Calculated properties

[OFR2] Bi2O2Se [I4/mmm], at 5 GPa: calculated energy gap = 0.69 eV
[PBEsol] Cd2ZnLa3 [P4/mmm]: incompressibility = 51 GPa
[PET-OMAD-S (machine-learned potential)] CsCl-type PtSc (remark: without LO-TO splitting): maximum zone-center phonon frequency (no LO-TO splitting) = 165 cm-1
[PBEsol] Zn2Rh2LaB [P4/mmm]: min. optical phonon freq. at Γ (imag. as negative) = 61.43 cm-1, phonon-induced electrical resistivity parallel to the basal plane at room temperature = 23.43 μΩ·cm, phonon-induced electrical resistivity in the c direction at room temperature = 15.92 μΩ·cm, electron-phonon mass enhancement parameter λ = 0.170, electron MFP at room temperature = 13.00 nm